Computed values

| Crystal | Space group | Case | Method | Remark | Result |
|---|---|---|---|---|---|
| monoclinic HfO<sub>2</sub> | - | F<sub>O</sub>–N<sub>i</sub> pair, charge +1, spin 1/2, on the O site with 3 Hf at a mean 2.08 Å, about C1 symmetry, nucleus: O with 1 N at 1.39 Å and 3 Hf at 2.16 to 2.31 Å, 1.39 Å from the atom with the most spin | DD-PBE0 on HSE06 geometries | this charge is never the stable one | ¹⁷O isotropic hyperfine coupling constant -18.3 MHz; A<sub>dip</sub>(¹⁷O) (A∥ = A<sub>iso</sub> + 2A_dip) -33.5 MHz; ¹⁷O NQCC -9.70 MHz; N↑ − N↓ in the atom's Voronoi cell 0.176 electrons |
| α-quartz SiO2 | P3221 | F on O's site next to Sn on Si's site, charge 0, spin 1/2, about C1 symmetry, nucleus: O with 1 Si at 1.59 Å and 1 Sn at 1.93 Å, 1.93 Å from the atom with the most spin | DD-PBE0 on HSE06 geometries | - | ¹⁷O isotropic hyperfine coupling constant -84.8 MHz; A<sub>dip</sub>(¹⁷O) (A∥ = A<sub>iso</sub> + 2A_dip) -17.4 MHz; ¹⁷O NQCC -5.38 MHz; N↑ − N↓ in the atom's Voronoi cell 0.102 electrons |
| α-Al<sub>2</sub>O<sub>3</sub> | - | v<sub>Al</sub>–H<sub>i</sub> pair, charge -1, spin 1/2, about C1 symmetry, nucleus: O with 4 Al at 1.86 to 2.08 Å, 2.29 Å from the atom with the most spin | r2SCAN on HSE06 geometries | in a test radical the isotropic part was over 25% off the all-electron value | ¹⁷O isotropic hyperfine coupling constant -37.5 MHz; A<sub>dip</sub>(¹⁷O) (A∥ = A<sub>iso</sub> + 2A_dip) -25.3 MHz |